Calculated properties

Calculations on an O atom (bonded to 3 In and 1 Ga at 2.13 to 2.28 Å) in amorphous In-Ga oxide (In:Ga = 2:1) (defect-free, quenched sample 6) with HSE06 on r²SCAN geometries (remark: such values missed their lab check; a learned potential made the glass) yield an oxygen-17 quadrupolar coupling C_Q of 1.74 MHz.
Calculations on a Si dangling bond (backed by one Ge, one O and one Si) near the interface of HfO2/SiO2 on Si0.5Ge0.5(001) strained to Si (0.4 Å into the Si0.5Ge0.5 from interface 4, the lower (001) face of Si0.5Ge0.5 against SiO2, total charge -1, reaction: Si-H + H in a bond of the channel → bare Si + H2) with HSE06 + transition-state theory with a kT/h prefactor (remark: one path at one site in one model; the bonds that change differ from those named; this method missed its lab check) yield a log10 k_f (k_f in s⁻¹, ZPE-corrected) at 125 °C of -4.5, a log10 k_f (k_f in s⁻¹, ZPE-corrected) at 400 °C of 2.8, a log10 of the backward rate constant in s⁻¹, including ZPE correction, at 125 °C of 5.7 and a log10 of the backward rate constant in s⁻¹, including ZPE correction, at 400 °C of 8.8.